| crystal | space group | method | remark | softest phonon mode frequency (negative if unstable) [cm⁻¹] | maximum phonon frequency [cm⁻¹] | highest longitudinal-optic mode frequency at the Brillouin zone centre [cm⁻¹] |
|---|---|---|---|---|---|---|
| K2RuO4 | Pnma | DFT (r2SCAN) | has imaginary modes | -47 | 870 | 870 |
| Rb3ScF6 | Fm-3m | DFT (r2SCAN) | has imaginary modes | -90 | 557 | 557 |
| monoclinic SrLu2F8 | C2/m | DFT (r2SCAN) | has imaginary modes | -30 | 513 | 501 |
| trigonal Ba3Fe2ZrO8 | P-3m1 | r2SCAN+U | has imaginary modes | -106 | 821 | 812 |